Simulation summary

With r2SCAN on r2SCAN+rVV10 geometries, we obtain for a surface W atom (bonded to 10 W, and to 2 C and Ru of the adsorbate; 0.1 Å above the adsorbate-free surface's top heavy atom) beside intact adsorbed Ru(EtCp)2 on pristine W(110) (θ = 0.88 nm⁻²) (remark: partly dissociated, with a bond stretched by over 18%) an initial-state Bader charge of W (no core hole) of 0.34 e and a final-state Bader charge of W, including the core-hole charge of -0.25 e.